| Compound | Symmetry | System | Theory | Remark | Result | measured |
|---|---|---|---|---|---|---|
| HgCu2O3 | C2/m | - | DFT (r2SCAN) | - | crystal density 8.758 g/cm3; average distance from each atom to its closest neighbor 2.045 Å; length of lattice vector a 17.03 Å; b-axis length 2.865 Å; cell parameter along the c axis 5.848 Å; β (conventional cell) 92.89 ° | - |
| CrMo2WC4 | Imm2 | Imm2 order with 67% unlike pairs | DFT (r2SCAN) | - | crystal density 9.951 g/cm3; average distance from each atom to its closest neighbor 2.136 Å; length of lattice vector a 5.557 Å; b-axis length 5.758 Å; cell parameter along the c axis 9.926 Å | - |
| Ni4Fe5Si3 | Imm2 | Imm2 order with 83% unlike pairs | DFT-PBEsol | - | crystal density 7.910 g/cm3; average distance from each atom to its closest neighbor 2.377 Å; length of lattice vector a 3.894 Å; b-axis length 11.68 Å; cell parameter along the c axis 5.523 Å | - |
| Zn3Ni2Nb2 | C2/m | - | DFT (r2SCAN) | - | crystal density 8.460 g/cm3; average distance from each atom to its closest neighbor 2.442 Å; length of lattice vector a 8.684 Å; b-axis length 3.928 Å; cell parameter along the c axis 6.184 Å; β (conventional cell) 111.7 ° | - |
| NbLu3O7 | Pnma | - | hybrid DFT (HSE06) | - | crystal density 8.638 g/cm3; average distance from each atom to its closest neighbor 2.064 Å; length of lattice vector a 7.279 Å; b-axis length 10.35 Å; cell parameter along the c axis 7.445 Å; average Lu-site bond length (first coordination sphere) 2.306 Å | - |
| sulphur (S) | I4/mmm | - | r²SCAN+D3(BJ) | - | crystal density 2.389 g/cm3; average distance from each atom to its closest neighbor 1.878 Å; length of lattice vector a 3.045 Å; cell parameter along the c axis 9.612 Å; average S-site bond length (first coordination sphere) 1.878 Å | S (octahedral (orthorhombic), Fddd): density = 2.07 g/cm³ (273 K) |
| VNb6 | R-3 | - | DFT (r2SCAN) | - | crystal density 8.317 g/cm3; average distance from each atom to its closest neighbor 2.779 Å; length of lattice vector a 12.20 Å; cell parameter along the c axis 2.829 Å; average nearest-neighbor distance at the 8-coordinate V site 2.793 Å | - |
| strontium disulfide (SrS2) | Pnma | - | DFT-PBEsol | - | crystal density 3.157 g/cm3; average distance from each atom to its closest neighbor 2.426 Å; length of lattice vector a 10.89 Å; b-axis length 5.646 Å; cell parameter along the c axis 5.193 Å; average S-site bond length (first coordination sphere) 2.129 Å | - |
| Pb2HgS2Te | I-4m2 | - | DFT-PBEsol | - | crystal density 6.521 g/cm3; average distance from each atom to its closest neighbor 2.745 Å; length of lattice vector a 4.466 Å; cell parameter along the c axis 20.60 Å; average nearest-neighbor distance at the 4-coordinate Pb site 2.951 Å | - |
| In2AlGa3Se6 | P-1 | P-1 order with 20% unlike pairs | rev-vdW-DF2 | - | crystal density 4.910 g/cm3; average distance from each atom to its closest neighbor 2.511 Å; length of lattice vector a 7.739 Å; b-axis length 8.590 Å; cell parameter along the c axis 10.78 Å | - |
| La2Cu2Mg | Immm | - | DFT (r2SCAN) | - | crystal density 5.939 g/cm3; average distance from each atom to its closest neighbor 2.807 Å; length of lattice vector a 4.697 Å; b-axis length 6.143 Å; cell parameter along the c axis 8.319 Å; average nearest-neighbor distance at the 4-coordinate Mg site 2.970 Å | - |
| In3BAs4 | Cm | - | DFT (r2SCAN) | doubtful: two programs disagree under PBEsol | crystal density 5.589 g/cm3 | - |
| Hf2Zn2GeO8 | C2/m | - | DFT (r2SCAN) | - | crystal density 7.360 g/cm3; average distance from each atom to its closest neighbor 1.956 Å; length of lattice vector a 11.41 Å; b-axis length 3.142 Å; cell parameter along the c axis 10.02 Å; β (conventional cell) 120.2 ° | - |
| ordered Sn0.5Ge0.5N | R-3m | - | DFT (r2SCAN) | - | crystal density 6.707 g/cm3; average distance from each atom to its closest neighbor 1.965 Å; length of lattice vector a 3.230 Å; cell parameter along the c axis 18.03 Å; average nearest-neighbor distance at the 6-coordinate Sn site 2.169 Å | - |
| O | P41212 | - | rVV10 | - | crystal density 1.508 g/cm3; cell parameter along the c axis 8.972 Å; minimum O–neighbor distance d_min 1.228 Å | O2 (solid, Pm-3n): density = 1.359 g/cm³ (solid at melting point) |
| indium(III) fluoride (InF3) | R-3c | -0.75% biaxial strain in the (0001) plane | DFT-PBEsol | - | crystal density 4.799 g/cm3; average distance from each atom to its closest neighbor 2.084 Å; shortest In–neighbor distance in the first coordination shell 2.084 Å; first-shell In bond distance (max.) 2.084 Å; (0001) out-of-plane strain 0.485 % | unstrained InF3 (hexagonal, R-3c): density = 4.39 g/cm³ (298 K) |